TaVPt6 in P4/mmm, neutral Pt-on-Ta antisite, 32-atom cell by PBEsol+DMFT => highest long-lived on-site d-electron moment in the paramagnetic (PM) phase 2.014 Bohr magnetons, instantaneous d-shell moment (maximum over sites) 2.526 Bohr magnetons
MgO3Pd in R-3, #148 by PBEsol+DMFT => highest long-lived on-site d-electron moment in the paramagnetic (PM) phase 0.029 Bohr magnetons, instantaneous d-shell moment (maximum over sites) 1.103 Bohr magnetons
Co2NiAg in P4/mmm, Fe substituting for Ni, 1 in 8 by PBEsol+DMFT => highest long-lived on-site d-electron moment in the paramagnetic (PM) phase 2.464 Bohr magnetons, instantaneous d-shell moment (maximum over sites) 2.694 Bohr magnetons
Cr2NiO6Ti in R3, #146, neutral O-site vacancy (site 1 of 2), periodic cell with 40 atoms by PBEsol+DMFT => highest long-lived on-site d-electron moment in the paramagnetic (PM) phase 3.674 Bohr magnetons, instantaneous d-shell moment (maximum over sites) 3.776 Bohr magnetons
D019 Co3W, vanadium-on-Co substitution, site fraction 1/18 by PBEsol+DMFT => highest long-lived on-site d-electron moment in the paramagnetic (PM) phase 0.743 Bohr magnetons, instantaneous d-shell moment (maximum over sites) 1.920 Bohr magnetons
MnNi5Zn6 in Immm by PBEsol+DMFT => highest long-lived on-site d-electron moment in the paramagnetic (PM) phase 3.080 Bohr magnetons, instantaneous d-shell moment (maximum over sites) 3.286 Bohr magnetons
CoFe in P4mm, Al substituting for Co (site 3 of 4), 1 in 16 by PBEsol+DMFT => highest long-lived on-site d-electron moment in the paramagnetic (PM) phase 2.111 Bohr magnetons, instantaneous d-shell moment (maximum over sites) 2.494 Bohr magnetons
stannite Cu2ZnSiTe4 in I-42m, Ni substituting for Si, 1 in 4 by PBEsol+DMFT => highest long-lived on-site d-electron moment in the paramagnetic (PM) phase 0.256 Bohr magnetons, instantaneous d-shell moment (maximum over sites) 0.981 Bohr magnetons
Sb2SnTe4 in R-3m, #166, Co-on-Sb substitution, site fraction 1/8 by PBEsol+DMFT => highest long-lived on-site d-electron moment in the paramagnetic (PM) phase 0.448 Bohr magnetons, instantaneous d-shell moment (maximum over sites) 1.378 Bohr magnetons
CoFeMn6 in P4/mmm, #123, Cr-on-Fe substitution, site fraction 1/4 by PBEsol+DMFT => highest long-lived on-site d-electron moment in the paramagnetic (PM) phase 0.753 Bohr magnetons, instantaneous d-shell moment (maximum over sites) 2.193 Bohr magnetons
BiFeO4(110) slab in I41md, #109, 9.7 Å slab by PBEsol+DMFT => highest long-lived on-site d-electron moment in the paramagnetic (PM) phase 3.699 Bohr magnetons, instantaneous d-shell moment (maximum over sites) 3.838 Bohr magnetons
D019 Co3Mo in P63/mmc, #194, Al-on-Mo substitution, 16.7% Al-doped by PBEsol+DMFT => highest long-lived on-site d-electron moment in the paramagnetic (PM) phase 0.259 Bohr magnetons, instantaneous d-shell moment (maximum over sites) 1.769 Bohr magnetons
Hf3MnN in Cmcm, #63 by PBEsol+DMFT => highest long-lived on-site d-electron moment in the paramagnetic (PM) phase 0.672 Bohr magnetons, instantaneous d-shell moment (maximum over sites) 2.082 Bohr magnetons
AgCuIn8Ni2(110) slab in P422, #89, 4.6 Å slab by PBEsol+DMFT => highest long-lived on-site d-electron moment in the paramagnetic (PM) phase 0.076 Bohr magnetons, instantaneous d-shell moment (maximum over sites) 0.974 Bohr magnetons, quasi-particle mass in units of the bare band mass 1.105
Co3Pt13 in Amm2, neutral Co vacancy (next to 2 Co and 10 Pt), 32-atom cell by PBEsol+DMFT => highest long-lived on-site d-electron moment in the paramagnetic (PM) phase 1.860 Bohr magnetons, instantaneous d-shell moment (maximum over sites) 2.014 Bohr magnetons
Al8Fe4Lu in I4/mmm, #139, neutral C in an interstitial position, periodic cell with 26 atoms by PBEsol+DMFT => highest long-lived on-site d-electron moment in the paramagnetic (PM) phase 0.956 Bohr magnetons, instantaneous d-shell moment (maximum over sites) 1.885 Bohr magnetons
L10 IrNb by PBEsol+DMFT => highest long-lived on-site d-electron moment in the paramagnetic (PM) phase 0.103 Bohr magnetons, instantaneous d-shell moment (maximum over sites) 1.714 Bohr magnetons, quasi-particle mass in units of the bare band mass 1.073
MnO5Se2(001) slab in C2/c, #15, 12.7 Å slab by PBEsol+DMFT => highest long-lived on-site d-electron moment in the paramagnetic (PM) phase 4.862 Bohr magnetons, instantaneous d-shell moment (maximum over sites) 4.876 Bohr magnetons
FePt8 in I4/mmm, #139 by PBEsol+DMFT => highest long-lived on-site d-electron moment in the paramagnetic (PM) phase 2.995 Bohr magnetons, instantaneous d-shell moment (maximum over sites) 3.123 Bohr magnetons
Al4Fe3 in C2/m, #12, neutral Fe-site vacancy (next to 8 Al and 4 Fe), periodic cell with 42 atoms by PBEsol+DMFT => highest long-lived on-site d-electron moment in the paramagnetic (PM) phase 1.454 Bohr magnetons, instantaneous d-shell moment (maximum over sites) 2.094 Bohr magnetons
Co3FeSc2(10-10) slab in P63/mmc, #194, 4.2 Å slab by PBEsol+DMFT => highest long-lived on-site d-electron moment in the paramagnetic (PM) phase 1.639 Bohr magnetons, instantaneous d-shell moment (maximum over sites) 2.256 Bohr magnetons
Al2MnPdPt2Ti2 in P-4m2, #115 by PBEsol+DMFT => highest long-lived on-site d-electron moment in the paramagnetic (PM) phase 0.510 Bohr magnetons, instantaneous d-shell moment (maximum over sites) 1.956 Bohr magnetons
Cr3PtN in Pm-3m, Sn substituting for Pt, 25% Sn by PBEsol+DMFT (remark: not the ground state) => highest long-lived on-site d-electron moment in the paramagnetic (PM) phase 0.623 Bohr magnetons, instantaneous d-shell moment (maximum over sites) 2.137 Bohr magnetons
A15 Nb3Ga in Pm-3n by PBEsol+DMFT => highest long-lived on-site d-electron moment in the paramagnetic (PM) phase 0.197 Bohr magnetons, instantaneous d-shell moment (maximum over sites) 1.736 Bohr magnetons, quasi-particle mass in units of the bare band mass 1.135